{"compound": "Nb2RuIrGe2", "space_group": "Pmc21, orthorhombic", "method": "r²SCAN", "formation energy [eV/atom]": -0.53}
{"compound": "Na3Ni11Co3O28", "space_group": "P1, triclinic", "system": "ISPIN = 1", "method": "r2SCAN+rVV10", "density [g/cm^3]": 4.30, "E_coh [eV/atom]": 4.55}
{"compound": "LuZnFeO4", "space_group": "R3m, rhombohedral", "method": "r2SCAN+U", "formation energy [eV/atom]": -2.48}
{"compound": "LiLaO2", "space_group": "I41/amd, tetragonal", "method": "HSE06", "calculated minimum direct energy gap [eV]": 4.37}
{"compound": "MgMn4Te5", "space_group": "Cmcm, orthorhombic", "method": "r2SCAN+rVV10", "formation energy [eV/atom]": -0.64}
{"compound": "C6H4O4S2", "space_group": "P1, triclinic", "method": "r2SCAN+D4", "calculated band gap [eV]": 2.30}
{"compound": "Ba2GaNbO6", "space_group": "Fm-3m, cubic", "method": "DD-RSH-CAM with spin-orbit coupling", "offset of the lowest direct gap above the band gap calculated with DD-RSH-CAM [eV]": 0.00}
{"compound": "ScNiC2", "space_group": "Amm2, orthorhombic", "method": "r²SCAN", "total magnetic moment per atom [Bohr magnetons per atom]": 0.00}
{"compound": "KNaSe", "space_group": "Pnma, orthorhombic", "method": "r2SCAN+rVV10", "total magnetic moment per atom [Bohr magnetons per atom]": 0.00}
{"compound": "LiH6AsO6", "space_group": "R3, rhombohedral", "system": "compare: mixture", "method": "LDA against the same mixture", "ΔE_LDA vs. competing-phase mixture [meV atom⁻¹]": 29}
{"compound": "Y4Rh4Si7", "space_group": "Cmcm, orthorhombic", "method": "r²SCAN", "mean atomic volume [Å^3/atom]": 17.7}
{"compound": "YCu2Br6", "space_group": "C2/m", "method": "r2SCAN+rVV10", "remark": "the magnetic order is undecided", "maximum local magnetic moment [Bohr magnetons]": 0.31, "μ0M [T]": 0.05, "absolute value of the spin polarization at EF [%]": 100, "E(lowest non-FM order) − E(FM) [meV per magnetic atom]": 0.0}